Al4 Ga1 La3 O12 in Cm by MACE-MPA-0+D3(BJ) (machine-learned potential) (remark: doubtful: the cell and its end members may not have kept one structure) => mixing energy relative to LaAlO₃ and GaAlO₃ in the P21/m structure 34.37 meV atom⁻¹